Q: What does r2SCAN+rVV10 give for the band of the bend of OH bonded to Si (mixed with the motion of the slab's own bonds; the lower in wavenumber of 2 such; one mode per cell) at the reacting site before the step O-H* + SiCl4 → O-SiCl3* + HCl on amorphous SiO2 with 4.1 OH per nm² (1.5 nm² cell) (remark: one small patch, and a learned potential made the glass; less sure, as it couples to atoms that were held)?
A: The relative weight of the specified vibration in the band is 70 %.